Calculated properties

Crystal  Case  Theory  Remark  Result
splitting of surface-bound HfNF3 into surface-bound HfF3 and one nitrogen adatom on the hafnium/nitrogen-terminated (100) face of HfN  -  harmonic transition-state theory on RPBE//rev-vdW-DF2  the saddle has no imaginary mode on a rigid slab  log10(k_1/s⁻¹), forward step, T = 200 °C -18.0; log10(k_1/s⁻¹), forward step, T = 300 °C -12.5; log10(k_1/s⁻¹), forward step, T = 400 °C -8.6; log10 of the reverse rate constant in s⁻¹ at 300 °C, per site at unit coverages 7.7
clean GaAs(110) slab  S atom (in SH; bonded to H, and to Ga of the surface) of the adsorbed product of the step H2S → SH* + H* (H2S dissociates at a bond to H), surface concentration Γ = 0.74 nm⁻²  r2SCAN+rVV10  the product may have lower forms  bond length d(S-H) 1.35 angstrom; adsorbate–surface S–Ga bond length 2.23 angstrom; height relative to the topmost heavy atom of the surface before adsorption 1.7 angstrom
the gas-phase dissociative ionization e⁻ + Pt(MeCp)HMe2 → Pt(MeCp)HMe + CH3⁺ + 2 e⁻  -  PBE0-D3(BJ)//ωB97X-D3(BJ)  not checked against measurements  thermochemical onset at 0 K 12.28 eV
the reaction MoO2Br2* → MoO2Br* + Br* on Si-terminated Mo3Si(110) precovered with 14.8 H per nm²  1.35 nm² cell  rev-vdW-DF2  the barrier may be too high, as the path starts above the reactants' lowest state; the layer rearranges into a higher form than its reference, and a lower one may exist  d(Mo–Br) at the transition state for the bond being cleaved 4.33 angstrom; TS imaginary mode frequency with a frozen slab (absolute value) 22 cm^-1; total net Bader charge of the adsorbed species in the TS geometry -2.55 e; ZPE correction to the forward barrier -0.03 eV